Simulation summary

formula	space group	method	density of states within about 0.4 eV of the Fermi level [states/eV per atom]
Ga₂CuBa₈	C2/m, monoclinic	r²SCAN+D4	0.951